{"compound": "WO2", "system": "sheet", "method": "PBEsol", "theoretical band gap [eV]": 1.43}
{"compound": "TiMoIr3Co3", "space_group": "P-4m2, no. 115", "method": "MACE-MPA-0 (machine-learned potential)", "remark": "without LO-TO splitting", "highest zone-center phonon frequency [cm-1]": 252}
{"compound": "MgBrI", "space_group": "P3m1, no. 156", "system": "[11-20] axis strained uniaxially by +0.8%", "method": "PBE+D3(BJ)", "volume [Å³/atom]": 30.0}
{"compound": "MoCrBi4", "space_group": "C2", "method": "LDA", "remark": "doubtful: the run may have ended in a false, metastable or unconverged electronic or spin state", "density of states within about 0.4 eV of the Fermi level [states/eV per atom]": 1.371, "largest spin moment on one atom [μB]": 0.000}